PBEsol run on wurtzite BeO (P6_3mc), interstitial Li atom (Li(i)), net charge +1 e finished: 4th to 6th shortest Li–Be interatomic distance = 2.17 Å, Li–Be stretching force constant for the 4th to 6th nearest Be atoms = 3.3 eV/Å²